First-principles data

Formula & Symmetry & Case & Method & Remark & Result \\
\hline
ordered LaAs$_{0.75}$Sb$_{0.25}$ & Cmmm, no. 65 & - & PBEsol & - & electronic DOS in a window of about ±0.2 eV centered on the Fermi energy 0.124 states/eV per atom; VRH shear modulus G 38.56 GPa; Hill Young's modulus E$_H$ 97.10 GPa; Poisson's ratio (Hill) 0.259; speed of sound (longitudinal, polycrystalline) 4.341 km s⁻¹; v$_t$ (polycrystal) 2.475 km s⁻¹ \\
TiGeO$_4$ & I4$_1$/a, no. 88 & - & r2SCAN & - & density 5.394 g cm⁻³; average distance from each atom to its closest neighbor 1.806 Å; unit cell dimension a 4.692 Å; lattice parameter c 10.32 Å; mean interatomic distance between titanium and its 8 nearest neighbouring atoms 2.108 Å \\
LiBeZrAu & F-43m, no. 216 & - & PBEsol & without LO-TO splitting & highest-frequency Γ mode without LO–TO splitting 398 cm-1 \\
Li$_6$InSn & P-6m2, no. 187 & using the Mg$_6$InSn cell parameters & HSE12s & - & electronic DOS in a window of about ±0.2 eV centered on the Fermi energy 0.423 states/eV per atom \\
BiAsSe & C2/m, no. 12 & at a pressure of 1.5 GPa & BEEF-vdW & - & minimum optical phonon frequency ω$_{min}$ at the Γ point (imaginary modes negative) -35.59 cm-1 \\
AlBP$_2$ & P3m1, no. 156 & at a pressure of 3 GPa & r2SCAN & - & minimum optical phonon frequency ω$_{min}$ at the Γ point (imaginary modes negative) 133.6 cm-1; lattice thermal conductivity (κ$_{xx}$ + κ$_{yy}$ + κ$_{zz}$)/3 at room temperature 69.67 W/m-K; 300 K lattice thermal conductivity (LTC) transverse to the c axis 71.90 W/m-K; c-axis component of the lattice thermal conductivity tensor at room temperature 65.21 W/m-K; average lattice thermal conductivity of the isotopically pure crystal at room temperature 70.78 W/m-K \\
InGa$_3$Al$_4$Sb$_8$ & R3m, no. 160 & - & r2SCAN & - & density 4.877 g cm⁻³; average distance from each atom to its closest neighbor 2.673 Å; unit cell dimension a 4.391 Å; lattice parameter c 86.02 Å; avg. NN distance at the Sb site (4 neighbors) 2.689 Å \\
Sr$_2$ZnGa$_3$ & Pmm2, no. 25 & - & PBEsol & doubtful: it relaxed to a cell whose proportions differ from the given one's by over 8% & volume per atom 24.9 A^3/atom \\